With GAM, we obtain for CuHfPt<sub>2</sub> in P4/mmm a D(E) averaged from about 0.2 eV below to about 0.2 eV above E<sub>F</sub> of 0.629 states/eV per atom and a mean carrier speed at the Fermi energy of 3.592 10⁵ m/s.

With BEEF-vdW, we obtain for HfMoPtS<sub>6</sub> in P3m1 a D(E) averaged from about 0.2 eV below to about 0.2 eV above E<sub>F</sub> of 0.186 states/eV per atom.

Calculations on Al<sub>4</sub>SrZn<sub>3</sub> in P4/mmm with HSE06 yield a D(E) averaged from about 0.2 eV below to about 0.2 eV above E<sub>F</sub> of 0.308 states/eV per atom.

Calculations on GaNbY in P4/nmm with LAK yield a D(E) averaged from about 0.2 eV below to about 0.2 eV above E<sub>F</sub> of 0.486 states/eV per atom.

Calculations on Au<sub>2</sub>CuSn in R3m (under biaxial strain of -1% in the (10-10) plane) with vdW-DF-cx yield a D(E) averaged from about 0.2 eV below to about 0.2 eV above E<sub>F</sub> of 0.357 states/eV per atom, a mean carrier speed at the Fermi energy of 9.390 10⁵ m/s and an average in-plane stress (tensile positive) of -0.354 GPa.

Calculations on HfN<sub>2</sub>Sn<sub>3</sub>Zr<sub>4</sub> in Fmmm with HSE06 yield a D(E) averaged from about 0.2 eV below to about 0.2 eV above E<sub>F</sub> of 0.565 states/eV per atom.

With HISS, we obtain for B2 CoGa a D(E) averaged from about 0.2 eV below to about 0.2 eV above E<sub>F</sub> of 0.246 states/eV per atom and a mean carrier speed at the Fermi energy of 4.176 10⁵ m/s.

Calculations on Sn8GeSi in I-4 with PBEsol yield a D(E) averaged from about 0.2 eV below to about 0.2 eV above E<sub>F</sub> of 0.035 states/eV per atom.

With MS-PBEl, we obtain for CGe<sub>3</sub>Si<sub>2</sub>Sn<sub>2</sub> in Amm2 (at 6 GPa) a D(E) averaged from about 0.2 eV below to about 0.2 eV above E<sub>F</sub> of 0.125 states/eV per atom.

With r2SCAN, we obtain for Ta<sub>2</sub>W in I4/mmm a D(E) averaged from about 0.2 eV below to about 0.2 eV above E<sub>F</sub> of 0.890 states/eV per atom, a mean carrier speed at the Fermi energy of 5.463 10⁵ m/s, a Hill shear modulus of 60.27 GPa, a VRH Young's modulus of 166.5 GPa, a single-crystal elastic constant C11 of 345.1 GPa and a single-crystal elastic constant C12 of 168.1 GPa.

Calculations on AlCuNi in Amm2 with r2SCAN yield a D(E) averaged from about 0.2 eV below to about 0.2 eV above E<sub>F</sub> of 0.349 states/eV per atom.

Calculations on AlCaGe<sub>2</sub>In in P3m1 with MS0 yield a D(E) averaged from about 0.2 eV below to about 0.2 eV above E<sub>F</sub> of 0.103 states/eV per atom.

Calculations on CGaMo<sub>2</sub> MAX phase in P6<sub>3</sub>/mmc (-2% strain applied along the [1-100] axis) with PBEsol yield a D(E) averaged from about 0.2 eV below to about 0.2 eV above E<sub>F</sub> of 0.540 states/eV per atom, a strain energy of 3.712 meV atom⁻¹ and a uniaxial tensile stress (negative in compression) of -4.701 GPa.

With PBEsol+SOC, we obtain for FeNi2Te4 in C2/m (+2% biaxial strain in the (001) plane) a D(E) averaged from about 0.2 eV below to about 0.2 eV above E<sub>F</sub> of 0.859 states/eV per atom.

Calculations on AuPb in P2<sub>1</sub>/m with HSE06 yield a D(E) averaged from about 0.2 eV below to about 0.2 eV above E<sub>F</sub> of 0.365 states/eV per atom.

With SOGGA11, we obtain for AlCuNiZr in F-43m a D(E) averaged from about 0.2 eV below to about 0.2 eV above E<sub>F</sub> of 0.487 states/eV per atom and a mean carrier speed at the Fermi energy of 3.535 10⁵ m/s.

Calculations on BIn<sub>4</sub>PSb<sub>4</sub> in R3m with HSE06 yield a D(E) averaged from about 0.2 eV below to about 0.2 eV above E<sub>F</sub> of 0.096 states/eV per atom.

With HSE06, we obtain for 211 MAX phase AlCTa<sub>2</sub> (under biaxial strain of -1% in the (11-20) plane) a D(E) averaged from about 0.2 eV below to about 0.2 eV above E<sub>F</sub> of 0.278 states/eV per atom, a strain energy of 3.824 meV atom⁻¹ and an average in-plane stress (tensile positive) of -4.173 GPa.

With r2SCAN, we obtain for KSb<sub>3</sub>Zn<sub>4</sub> in P4/mmm a D(E) averaged from about 0.2 eV below to about 0.2 eV above E<sub>F</sub> of 0.116 states/eV per atom.

Calculations on YZr3N4 in Cmmm with PBEsol yield a D(E) averaged from about 0.2 eV below to about 0.2 eV above E<sub>F</sub> of 0.271 states/eV per atom.

With r²SCAN+rVV10, we obtain for CrMoNi<sub>8</sub> in P4/m a D(E) averaged from about 0.2 eV below to about 0.2 eV above E<sub>F</sub> of 1.098 states/eV per atom.

Calculations on AgCuMgZr in F-43m with LDA (VWN) yield a D(E) averaged from about 0.2 eV below to about 0.2 eV above E<sub>F</sub> of 0.500 states/eV per atom and a mean carrier speed at the Fermi energy of 4.575 10⁵ m/s.

With PBEsol, we obtain for AlCuFeMo in P4mm a D(E) averaged from about 0.2 eV below to about 0.2 eV above E<sub>F</sub> of 0.651 states/eV per atom and a mean carrier speed at the Fermi energy of 3.124 10⁵ m/s.

With HSE06, we obtain for CdHfPd<sub>6</sub> in P4/mmm a D(E) averaged from about 0.2 eV below to about 0.2 eV above E<sub>F</sub> of 0.321 states/eV per atom.

With revTPSS, we obtain for CoNiTa<sub>4</sub> in I422 (+1.5% strain applied along the [001] axis) a D(E) averaged from about 0.2 eV below to about 0.2 eV above E<sub>F</sub> of 0.956 states/eV per atom.

With HSE12, we obtain for AlCuW<sub>2</sub> in Pmmm a D(E) averaged from about 0.2 eV below to about 0.2 eV above E<sub>F</sub> of 0.362 states/eV per atom.

Calculations on Ba<sub>2</sub>Ir<sub>2</sub>Zn in Immm with r2SCAN yield a D(E) averaged from about 0.2 eV below to about 0.2 eV above E<sub>F</sub> of 0.692 states/eV per atom, an intraband plasma frequency ω<sub>p</sub> (isotropic average) of 3.397 eV and a (ρλ)_avg over directions of 21.19 10⁻¹⁶ Ω m².

With vdW-DF3-opt2, we obtain for NbZrN in P4/nmm a D(E) averaged from about 0.2 eV below to about 0.2 eV above E<sub>F</sub> of 0.677 states/eV per atom.

Calculations on CSiSn in P-3m1 with MS1 yield a D(E) averaged from about 0.2 eV below to about 0.2 eV above E<sub>F</sub> of 0.065 states/eV per atom.

With HSE06, we obtain for Al<sub>4</sub>AsSb<sub>3</sub> in R-3m (at 1.5 GPa) a D(E) averaged from about 0.2 eV below to about 0.2 eV above E<sub>F</sub> of 0.352 states/eV per atom.

With MS1, we obtain for LaSbScTe in R3m (lattice parameters set to LaYSbTe values) a D(E) averaged from about 0.2 eV below to about 0.2 eV above E<sub>F</sub> of 0.499 states/eV per atom and a mean carrier speed at the Fermi energy of 5.095 10⁵ m/s.

Calculations on AgCu2Ga in P4/mmm (on the lattice of RhCu2Ga) with SCAN yield a D(E) averaged from about 0.2 eV below to about 0.2 eV above E<sub>F</sub> of 0.262 states/eV per atom and a mean carrier speed at the Fermi energy of 11.50 10⁵ m/s.